Crystal  Symmetry  System  Method  Remark  Result
tetragonal TiV2Cu  P4mm  using the TiNb2Cu cell parameters  r²SCAN  -  mean distance to the nearest neighbour 2.712 Å; mean distance from the V site to its 14 nearest neighbours 2.926 Å
tetragonal Mn4Co3Pt  P4/mmm  using the Mn4Co3Ni cell parameters  GGA-PBEsol  -  mean distance to the nearest neighbour 2.424 Å; mean distance from the Pt site to its 8 nearest neighbours 2.577 Å
tetragonal Ti4N5  I4/m  sheared by +5.4% between the [110] and [001] axes  r²SCAN  -  mean distance to the nearest neighbour 2.040 Å; shortest distance from N to its first shell of neighbours 2.039 Å; longest distance from N to its first shell of neighbours 2.214 Å
monoclinic Hf2Zr2S5Se3  Pm  sheared by +1.5% between the [100] and [010] axes  r²SCAN+D3(BJ)  -  mean distance to the nearest neighbour 2.570 Å; shortest distance from S to its first shell of neighbours 2.527 Å; longest distance from S to its first shell of neighbours 2.575 Å
tetragonal Fr2AsOF5  I4mm  [110] axis strained by -2.4%, remaining dimensions unchanged  HSE  -  mean distance to the nearest neighbour 2.092 Å; shortest distance from O to its first shell of neighbours 1.655 Å; longest distance from O to its first shell of neighbours 1.655 Å
cubic FeSi2  Fm-3m  sheared by +4.5% between the [110] and [001] axes  r²SCAN  -  mean distance to the nearest neighbour 2.307 Å; shortest distance from Fe to its first shell of neighbours 2.307 Å; longest distance from Fe to its first shell of neighbours 2.320 Å
orthorhombic GeSc2S2Te2  Imm2  [010] axis strained by +1.5%, remaining dimensions unchanged  r²SCAN  -  mean distance to the nearest neighbour 2.576 Å; shortest distance from Sc to its first shell of neighbours 2.513 Å; longest distance from Sc to its first shell of neighbours 2.970 Å
monoclinic C8H6O2  P2_1/c  -  r²SCAN+D3(BJ)  -  mean distance to the nearest neighbour 1.149 Å; β of the conventional cell 114.7 °; mean distance from the O site to its 2 nearest neighbours 1.366 Å
tetragonal V5Se4  I4/m  using the Cr5Se4 cell parameters  r²SCAN  -  mean distance to the nearest neighbour 2.532 Å; mean distance from the V site to its first shell of neighbours 2.568 Å
RuCrAs2  Pmc21  on the lattice of RuCrP2  GGA-PBEsol  -  mean distance to the nearest neighbour 2.311 Å; mean distance from the As site to its 8 nearest neighbours 2.443 Å
tetragonal CdPb4Se5  I4/mmm  (110) plane strained biaxially by +2%, remaining dimensions unchanged  HSE  -  mean distance to the nearest neighbour 2.866 Å; shortest distance from Se to its first shell of neighbours 2.747 Å; longest distance from Se to its first shell of neighbours 3.480 Å
tetragonal Ti2TaSn  P4_2/mmc  (001) plane strained biaxially by +2%, remaining dimensions unchanged  r²SCAN  -  mean distance to the nearest neighbour 2.731 Å; shortest distance from Ta to its first shell of neighbours 2.645 Å; longest distance from Ta to its first shell of neighbours 3.262 Å
orthorhombic Ag5In4  Immm  using the Ag5Al4 cell parameters  GGA-PBEsol  -  mean distance to the nearest neighbour 2.791 Å; mean distance from the In site to its 12 nearest neighbours 2.843 Å
calcite-type InBO3  R-3c  +2% uniaxial strain along [1-100], other dimensions held  r²SCAN  -  mean distance to the nearest neighbour 1.543 Å; shortest distance from In to its first shell of neighbours 2.179 Å; longest distance from In to its first shell of neighbours 2.207 Å
SnS  Imm2  +2% uniaxial strain along [001], other dimensions held  rev-vdW-DF2  doubtful: the cell may not be fully relaxed  mean distance to the nearest neighbour 2.897 Å; shortest distance from Sn to its first shell of neighbours 2.897 Å; longest distance from Sn to its first shell of neighbours 2.952 Å
rhombohedral Mg2Cd3S2Te3  R3m  using the Mg2Zn3S2Te3 cell parameters  r²SCAN  -  mean distance to the nearest neighbour 2.535 Å; mean distance from the Cd site to its 4 nearest neighbours 2.606 Å
tetragonal LiGaS2  I-42d  -  GGA-PBEsol  doubtful  mean distance to the nearest neighbour 2.312 Å; lattice constant a 5.554 Å
orthorhombic In2AgP  Cmcm  using the Na2AgP cell parameters  GGA-PBEsol  -  mean distance to the nearest neighbour 2.724 Å; mean distance from the In site to its 15 nearest neighbours 3.301 Å
monoclinic Pb2BiTaO6  C2/m  (100) plane strained biaxially by -3%, remaining dimensions unchanged  GGA-PBEsol  -  mean distance to the nearest neighbour 2.103 Å; shortest distance from Pb to its first shell of neighbours 2.464 Å; longest distance from Pb to its first shell of neighbours 2.523 Å
cubic Mn4Se3S  P-43m  using the Mg4Se3S cell parameters  GGA-PBEsol  -  mean distance to the nearest neighbour 2.499 Å; mean distance from the Mn site to its 4 nearest neighbours 2.540 Å
tetragonal Cu3AsTe4  I-42m  sheared by +4.5% between the [110] and [001] axes  r²SCAN  -  mean distance to the nearest neighbour 2.551 Å; shortest distance from As to its first shell of neighbours 2.665 Å; longest distance from As to its first shell of neighbours 2.733 Å
cubic AlYCu2  Fm-3m  using the AlYAg2 cell parameters  GGA-PBEsol  -  mean distance to the nearest neighbour 2.917 Å; mean distance from the Cu site to its 8 nearest neighbours 2.917 Å
trigonal PbTiAs2O8  P-3  using the BaTiAs2O8 cell parameters  GGA-PBEsol  -  mean distance to the nearest neighbour 1.834 Å; mean distance from the Pb site to its 12 nearest neighbours 2.995 Å
cubic CaCu  Pm-3m  using the CaZn cell parameters  r²SCAN  -  mean distance to the nearest neighbour 3.163 Å; mean distance from the Cu site to its 8 nearest neighbours 3.163 Å